Computed values

Crystal & System & Theory & Remark & Electron affinity [eV] \\
\hline
HfSnS₄ & nanosheet & r2SCAN & - & 6.27 \\
ZrSe2 & sheet & HSE06 & - & 4.94 \\
MoSeTe & nanosheet & HSEsol & doubtful & 4.11 \\
Mg₂SnBr₆ & nanosheet, biaxial in-plane strain ε = -3% & PBE & - & 3.46 \\
WRe₂S₃Se₃ & nanosheet, biaxial in-plane strain ε = +2% & r2SCAN & doubtful & 4.31 \\
BiSb₃Te₆ & nanosheet & HSEsol & - & 4.47 \\
Sn₃S₄Se₂ & nanosheet, uniaxially strained in-plane by +1.5%, normal to a shortest lattice vector, remaining dimensions unchanged & PBEsol & - & 5.28 \\
Cr₂F₃Cl₃ & nanosheet, uniaxially strained in-plane by +2.4%, normal to a shortest lattice vector & HSE03 & doubtful & 4.33 \\
MoSSe & nanosheet & r2SCAN & doubtful & 3.90 \\
GeSSe & nanosheet, at the lattice parameters of SnSSe & LDA & - & 6.22 \\
SnPtS₄ & nanosheet, biaxial in-plane strain ε = +1.2% & PBE & - & 4.76 \\
WMoS4 & sheet, +3% biaxial strain in its plane & HSE06@PBE & - & 4.08 \\
CdTeMoO₆ & nanosheet, uniaxially strained in-plane by -1.5%, normal to a shortest lattice vector & LDA & - & 5.15 \\
GeSb₂Te₄ & nanosheet & PBEsol & doubtful & 4.70 \\
GeS & nanosheet & HSE06@PBE & - & 3.09 \\
GeSe & sheet, +2% uniaxial strain in its plane, at right angles to a shortest lattice vector & HSE06 & - & 3.19 \\
BiSb₃Se₂Te₄ & nanosheet & HSE06@PBE & - & 4.13 \\
InSe & sheet, +1.2% biaxial strain in its plane & vdW-DF-C09 & - & 4.47 \\
AuHO2 & sheet, +0.75% uniaxial strain along a shortest lattice vector & PBE & doubtful & 5.03 \\
In2TeSe & sheet, +2.25% biaxial strain in its plane & HSEsol & doubtful & 4.33 \\
GeSb₂S₂Te₂ & nanosheet, biaxial in-plane strain ε = -0.8% & LDA & doubtful & 5.66 \\
ordered Cd₀.₇₅Zn₀.₂₅F₂ & nanosheet & RPBE & - & 4.30 \\
MoSe₂ & nanosheet, at the lattice parameters of MoS₂ & PBE & - & 3.77 \\
InTe & nanosheet & r²SCAN+rVV10 & - & 3.65 \\